At the r2SCAN+rVV10 level, Cs2PbNb6Cl18 (R-3) shows a mean atoms-in-molecules (AIM) charge on Cs of 0.88 e, a mean atoms-in-molecules (AIM) charge on Pb of 1.36 e, a mean atoms-in-molecules (AIM) charge on Nb of 1.39 e and a mean atoms-in-molecules (AIM) charge on Cl of -0.64 e. According to r²SCAN, NaLi2Ba3H9 (P-3m1) has an electron band mass of 0.43 m0. At the r2SCAN+U+rVV10 level, KTi2Cl6 (C2/m) shows a mean atoms-in-molecules (AIM) charge on K of 0.88 e, a mean atoms-in-molecules (AIM) charge on Ti of 1.76 e and a mean atoms-in-molecules (AIM) charge on Cl of -0.73 e. According to r2SCAN+rVV10 shifted to the HSE06 gap, RbNaPH (P3m1) has a calculated absorption edge offset above E_g of 0.27 eV, a direct-transition absorption onset at α = 10 × 10⁴ cm⁻¹ of 3.03 eV, an α_dir(589 nm) of 0.00 per μm and an ideal solar cell efficiency for a 0.5 μm thick absorber with direct absorption only of 16.1 %.